[HSE06] InGaZnO4 [P2/m, #10], gold at the gallium position, cation-ordered supercell, global-minimum configuration found per charge state (remark: not checked against measurements): transition level above valence band (0/-1) = 2.53 eV, pressure coefficient of the transition level's height above the valence band (0/-1) = 11 meV/GPa, pressure coefficient of the transition level's depth below the conduction band (0/-1) = 12 meV/GPa
[rev-vdW-DF2 on r²SCAN+rVV10 geometries] ordinary-density a-SiO2 constructed with a bond-switching algorithm, one Ar atom, at the bottleneck of one simulation cell, within a ring of 7 Si and 7 O, centered 2.22 Å from the nearest atom of the unperturbed glass, shortest contact Ar···O 2.62 Å (remark: the same calculation in r2SCAN+rVV10 missed its lab check on average over such films; the glass is a bond-switching model): barrier to permeation (highest point of the easiest path through the glass, relative to the free gas) = 1.42 eV, barrier to diffusion (highest point of the easiest path through the glass, relative to the lowest site) = 1.67 eV